Task: estimate the DFT-PBEsol result for the (100) surface of Y4CS3 (space group I4/mmm) (8.1 Å film).
Answer: work function 2.61 eV